## SiO2 (P41212, tetragonal), (101) cleavage, α-cristobalite structure, cut between atomic planes 0.43 Å apart, with O outermost on both sides
PBEsol on rescaled r²SCAN geometries results
remark: not checked against measurements
rigid decohesion energy (sum over both surfaces, no relaxation): 4.45 J m⁻²
σ_max of the rigid traction–separation curve (estimated at the r²SCAN peak position): 35.3 GPa

## TaN (P-62m, hexagonal), (11-20) cleavage, ε phase, cleaved between planes 1.58 Å apart, N-terminated on one face and Ta-terminated on the other
RPBE on rescaled r²SCAN geometries results
remark: not checked against measurements; may be of another magnetic state
rigid decohesion energy (sum over both surfaces, no relaxation): 5.45 J m⁻²
σ_max of the rigid traction–separation curve (estimated at the r²SCAN peak position): 49.3 GPa